DFT-r2SCAN predicts that Zr2WTi2C5 (R-3m) has a volume of 11.3 Å³ per atom.